{"formula": "Ruddlesden-Popper barium orthostannate(001) surface", "sg": "I4/mmm, tetragonal", "case": "13.2 Å film", "xc": "RPBE", "ionization energy [eV]": 3.0}
{"formula": "CuPt-ordered In₀.₅Ga₀.₅As(11-20) surface", "sg": "R3m, rhombohedral", "case": "8.4 Å film", "xc": "TPSS", "ionization energy [eV]": 5.0}
{"formula": "SnSSe", "sg": "P3m1, trigonal", "case": "2D form, 1 layer", "xc": "PBE+D3(BJ)", "remark": "doubtful", "ionization energy [eV]": 6.0}
{"formula": "SiO₂ (silica)", "sg": "Pna2₁, orthorhombic", "case": "(010) slab, 10.7 Å film", "xc": "GGA-PBEsol", "ionization energy [eV]": 8.1, "lab value": "SiO2 (amorphous): ionisation energy 9.4 eV"}
{"formula": "ordered AlP₀.₈As₀.₂(11-20) surface", "sg": "R3m, rhombohedral", "case": "3.9 Å film", "xc": "GGA-PBE", "ionization energy [eV]": 6.0}
{"formula": "B₃SbAs₂(010) surface", "sg": "Imm2, orthorhombic", "case": "10.5 Å film", "xc": "HSEsol", "ionization energy [eV]": 5.2}
{"formula": "PbBr₂ (lead bromide)", "sg": "P3m1, trigonal", "case": "2D form, 1 layer", "xc": "rVV10", "ionization energy [eV]": 7.1}
{"formula": "alpha-sodium disulfide(10-10) surface", "case": "4.4 Å film", "xc": "HSE06@PBE", "ionization energy [eV]": 4.2}
{"formula": "NbSeSBr2", "sg": "P-1", "case": "sheet, 2 layers", "xc": "PBE+D3(BJ)", "ionization energy [eV]": 5.2}
{"formula": "ordered Cd₀.₅Zn₀.₅Te(11-20) surface", "sg": "P3m1, trigonal", "case": "6.6 Å film", "xc": "GGA-PBEsol", "ionization energy [eV]": 5.5}
{"formula": "ordered Ga₀.₂Al₀.₈P(100) surface", "sg": "I-4m2, tetragonal", "case": "7.8 Å film", "xc": "r2SCAN meta-GGA", "ionization energy [eV]": 6.0}
{"formula": "zinc-blende Si₀.₅Ge₀.₅(110) surface", "case": "7.8 Å film, hydrogen-capped", "xc": "GGA-PBE", "ionization energy [eV]": 4.6}
{"formula": "corundum-type indium oxide(0001) surface", "sg": "R-3c, rhombohedral", "case": "4.9 Å film", "xc": "PBEsol+D3(BJ)", "ionization energy [eV]": 5.7, "lab value": "In2O3 (Ia-3): ionisation energy 8.15 eV"}
{"formula": "InGaPAs", "sg": "Pmn21", "case": "(100) surface, 4.1 Å film", "xc": "GGA-PBE", "ionization energy [eV]": 5.3}
{"formula": "ordered PbZr₀.₅Ti₀.₅O₃(010) surface", "sg": "Amm2, orthorhombic", "case": "12.0 Å film", "xc": "r2SCAN meta-GGA", "ionization energy [eV]": 5.7}
{"formula": "MgGeN2", "sg": "P3m1", "case": "(11-20) surface, 12.8 Å film", "xc": "r2SCAN meta-GGA", "ionization energy [eV]": 4.8}
{"formula": "ordered Cs₀.₅Rb₀.₅F(11-20) surface", "sg": "R-3m, rhombohedral", "case": "8.4 Å film", "xc": "r2SCAN meta-GGA", "ionization energy [eV]": 5.5}
{"formula": "GaAl₂P₂N(100) surface", "sg": "Imm2, orthorhombic", "case": "5.4 Å film", "xc": "AM05", "ionization energy [eV]": 4.9}
{"formula": "rock-salt potassium chloride(110) surface", "case": "13.3 Å film", "xc": "BLYP", "ionization energy [eV]": 5.6, "lab value": "KCl (Fm-3m): ionisation energy 8.72 eV (photoelectric threshold)"}
{"formula": "zinc-blende boron arsenide(110) surface", "case": "15.3 Å film", "xc": "HSE06@PBE", "ionization energy [eV]": 5.4}
{"formula": "germanium-IV(110) surface", "case": "4.9 Å film, hydrogen-capped", "xc": "rSCAN", "ionization energy [eV]": 5.1}
{"formula": "MgSb2O6", "sg": "P42/mnm", "case": "(100) surface, 7.0 Å film", "xc": "r2SCAN+D4", "ionization energy [eV]": 8.6}
{"formula": "ordered Sc₀.₅Al₀.₅N(010) surface", "sg": "C2/m, monoclinic", "case": "7.6 Å film", "xc": "HSE06 hybrid DFT", "ionization energy [eV]": 4.4}
{"formula": "thortveitite-type indium germanate(110) surface", "sg": "C2/m, monoclinic", "case": "10.6 Å film", "xc": "GGA-PBE", "ionization energy [eV]": 7.4}
{"formula": "H₂Cd₂O₂BrCl(11-20) surface", "sg": "P3m1, trigonal", "case": "9.2 Å film", "xc": "PBE+D3", "ionization energy [eV]": 6.7}
{"formula": "2H-silicon carbide(10-10) surface", "case": "8.0 Å film, hydrogen-capped", "xc": "DFT-LDA", "ionization energy [eV]": 5.2}
{"formula": "ordered MgI₁.₂₅Br₀.₇₅", "sg": "Cm, monoclinic", "case": "2D form, 2 layers", "xc": "PBE+D3(BJ)", "ionization energy [eV]": 6.4}
{"formula": "Al4PBi2Sb", "sg": "P3m1", "case": "(11-20) surface, 8.7 Å film", "xc": "GGA-PBE", "ionization energy [eV]": 4.7}
{"formula": "GeBiSbTe₄", "sg": "R3m, rhombohedral", "case": "2D form, 1 layer", "xc": "GGA-PBE", "remark": "doubtful", "ionization energy [eV]": 5.2}
{"formula": "AlSb", "sg": "F-43m", "case": "(110) surface, 15.4 Å film", "xc": "PW91", "ionization energy [eV]": 4.8, "lab value": "ionisation energy 5.22 eV (single crystal, (110) face, 2e+17 carriers per cm³, 300 K, p-type, photoemission threshold)"}
{"formula": "In2GaAl2As5", "sg": "R3m", "case": "(11-20) surface, 6.2 Å film", "xc": "GGA-PBEsol", "ionization energy [eV]": 5.1}
{"formula": "KAuS", "sg": "Cmcm", "case": "(100) surface, 9.4 Å film", "xc": "GGA-PBEsol", "ionization energy [eV]": 4.3}